DFT results

formula & space group & method & formation enthalpy [eV per atom] \\
\hline
WScMgCaO6 & Cm, No. 8 & r²SCAN & -2.94 \\